GeSiCSn (space group R3m), +3% shear strain between [1-100] and [11-20] by DFT (PBEsol) -> computed bandgap 0.0 eV
NaLiAl2O4 (space group C2/m) by DFT (PBEsol) -> computed bandgap 5.6 eV
cubic Mg$_{7}$Ta (space group Fm-3m), uniaxially strained by +2% along [001] by DFT (PBE) -> computed bandgap 0.0 eV
monoclinic ordered Sn$_{0.25}$Ge$_{0.75}$O$_{2}$ (space group C2/m) by HSE06@PBE -> computed bandgap 3.4 eV
rhombohedral ordered In$_{1.5}$Ga$_{0.5}$O$_{3}$ (space group R3), biaxial ε$_{∥}$ = -2%, (0001) plane by DFT (PBEsol) -> computed bandgap 1.5 eV
Ga2SeS (space group P3m1), P3m1 order with 17% unlike pairs by HSE06@PBE -> computed bandgap 1.8 eV
monoclinic YScSi$_{2}$O$_{7}$ (space group C2) by DFT (PBE) -> computed bandgap 4.6 eV
CeNiSn (space group P63/mmc) by LAK (remark: doubtful: the gap is so narrow that the bands may be crossed or inverted) -> computed bandgap 0.0 eV